DFT results

Compound; Symmetry; Theory; Bulk elastic modulus [GPa]
Cs2NiH5; #123; GGA-PBEsol; 21